Sc3In2Ga3 (P-6m2) / DFT (PBE) (remark: doubtful: it includes the strain energy of another functional's geometry) / enthalpy of formation -0.3 eV atom⁻¹
CaPbSnHfO6 (Pmm2) / DFT (PBEsol) / enthalpy of formation -2.4 eV atom⁻¹
GaBAl6P8 (P1, #1) / DFT-LDA / enthalpy of formation -0.5 eV atom⁻¹
InGaScAlO6 (R3, #146) / DFT-LDA (remark: doubtful: it includes the strain energy of another functional's geometry) / enthalpy of formation -2.7 eV atom⁻¹